DFT results

OH-terminated α-cristobalite SiO₂(101) bearing 4.9 single Si–OH groups per square nanometer, Nb atom (in C16H41N4Nb; bonded to 4 N, and to O of the surface) of reacted Nb(NtBu)(NEt2)3 (turned into C16H41N4Nb (with H2 from the slab, on O)), surface coverage 0.61 nm⁻² by r2SCAN ΔSCF on r2SCAN+rVV10 geometries (remark: not checked against measurements; other products may be lower; less sure for a transition metal in a compound) → core-level Nb 3d5/2 binding-energy shift (relative to Nb bonded to 4 N in gaseous Nb(NtBu)(NEt2)3) 1.70 eV, initial-state part of the Nb 3d5/2 shift (relative to Nb bonded to 4 N in gaseous Nb(NtBu)(NEt2)3) 2.21 eV, final-state (screening) part of the Nb 3d5/2 shift (relative to Nb bonded to 4 N in gaseous Nb(NtBu)(NEt2)3) -0.51 eV